Simulation summary

r2SCAN+rVV10 with HSE06 band edges predicts that a Ca vacancy in AsCaMgSbSr (space group Cmc2₁, no. 36) (remark: further charges may be stable) has a transition level above valence band (+2/-1) of 0.12 eV, a transition level below conduction band (+2/-1) of 1.44 eV, a transition level above valence band (-1/-2) of 0.21 eV and a transition level below conduction band (-1/-2) of 1.35 eV. hybrid DFT (HSE06) predicts that Nb on Li's site in Li7NbO6 (space group R3) (site 3a at 0 0 0) (remark: The perfect crystal gains by a distortion that a defect or a carrier set off in another calculation, so it is probably unstable at 0 K, and these numbers are for the undistorted form) has a transition level above valence band (+4/+3) of 2.37 eV, a transition level below conduction band (+4/+3) of 2.99 eV, a transition level above valence band (+3/+2) of 3.20 eV, a transition level below conduction band (+3/+2) of 2.17 eV, a transition level above valence band (+2/+1) of 3.52 eV and a transition level below conduction band (+2/+1) of 1.84 eV. DD-RSH-CAM predicts that a N vacancy in Mg₂N₂Zn (space group I4/mmm, no. 139) (remark: further charges may be stable) has a transition level above valence band (+3/+2) of 0.13 eV, a transition level below conduction band (+3/+2) of 1.65 eV, a transition level above valence band (+2/+1) of 0.66 eV, a transition level below conduction band (+2/+1) of 1.12 eV, a transition level above valence band (+1/0) of 1.75 eV and a transition level below conduction band (+1/0) of 0.04 eV. r2SCAN with HSE06 band edges gives interstitial S in KSnPS4 (space group P21/c) (remark: further charges may be stable) a transition level above valence band (0/-2) of 1.85 eV and a transition level below conduction band (0/-2) of 0.71 eV. r2SCAN+rVV10 with HSE06 band edges gives Cl vacancy in HgCd3Cl8 (space group R-3m) (site 18h at 0.16 0.84 0.58) a transition level above valence band (+1/-1) of 2.28 eV and a transition level below conduction band (+1/-1) of 1.50 eV. PBE0 gives a W-on-Hf substitution complexed with an O interstitial in monoclinic HfO₂ (space group P2₁/c, no. 14) (remark: W_Hf–O_i(-2) is lower with its parts further apart; the host may rearrange around W_Hf–O_i(-3)) a transition level above valence band (-2/-3) of 5.08 eV. hybrid DFT (HSE06) gives interstitial S in Bi4Se3S3 (space group Pmc21) (remark: further charges may be stable) a transition level above valence band (+4/+2) of 0.40 eV, a transition level below conduction band (+4/+2) of 1.28 eV, a transition level above valence band (+2/0) of 0.65 eV, a transition level below conduction band (+2/0) of 1.03 eV, a transition level above valence band (0/-2) of 1.47 eV and a transition level below conduction band (0/-2) of 0.21 eV. hybrid DFT (HSE06) gives a N-on-O substitution in Bi₂Mg₄O₉ (space group P3̄c1, no. 165) (6f site at (0.3, 0, 0.25)) a transition level above valence band (+3/+2) of 1.39 eV, a transition level below conduction band (+3/+2) of 1.46 eV, a transition level above valence band (0/-1) of 2.11 eV and a transition level below conduction band (0/-1) of 0.74 eV.